Simulation summary

Crystal & System & Method & Remark & Energy of co-adsorbing both molecules ahead of reaction (negative when bound) [eV] & Reaction energy with both reactants and products at infinite separation [eV] & pre-desorption reaction energy, from separated reactants to adsorbed products [eV] & E_des (both gaseous products together) [eV] \\
\hline
α-cristobalite SiO2(101) with 4.9 single silanols per nm² & reaction O-Hf(OMe)3* + H2O + H2O → O-Hf(OH)(OMe)2* + MeOH + H2O (co-reactant's ligand exchange; following O-H* + Hf(OMe)4 → O-Hf(OMe)3* + MeOH; the grafted Hf is bonded to one O and one OH of the surface), 1.63 nm² cell & ωB97M-V//r2SCAN+rVV10 & not checked against measurements & -1.77 & 0.03 & -1.45 & 1.48 \\